DFT results

Task: estimate the r2SCAN+rVV10 result for Gd on the Hf sublattice paired with a missing O atom at the 180° ferroelectric domain wall on (010) in polar orthorhombic (Pca2₁) HfO2 (tetragonal distortion in antiphase across a Pbca-like boundary, polar layers not offset, net charge +1, pair at nonpolar parent coordinates (0, 0, 0) and (0.25, -0.25, 0.25), O site of coordination number 3, 53 Å² of boundary per pair).
Answer: distance from Gd to its nearest bonded neighbor at the lowest-energy domain-wall site 2.14 Å, Bader atomic charge of Gd in the minimum-energy configuration at the domain wall 2.17 e, shortest bond length of Gd in the energetically favoured domain 2.14 Å and Bader charge on Gd in the energetically favored domain 2.18 e

Q: What does r2SCAN+rVV10 give for Gd on the Hf sublattice paired with a missing O atom at the 180° ferroelectric domain wall on (010) in polar orthorhombic (Pca2₁) Hf0.5Zr0.5O2 (charge state +1, 3-fold O site, defect positions (0, 0, 0) and (0.25, -0.25, 0.25) in the cell of the nonpolar parent phase, alternating cation layers along c, tetragonal pattern and polar-layer registry preserved, 1 defect/53 Å² of wall)?
A: The distance from Gd to its nearest bonded neighbor at the lowest-energy domain-wall site is 2.19 Å, the Bader atomic charge of Gd in the minimum-energy configuration at the domain wall is 2.21 e, the shortest bond length of Gd in the energetically favoured domain is 2.14 Å and the Bader charge on Gd in the energetically favored domain is 2.17 e.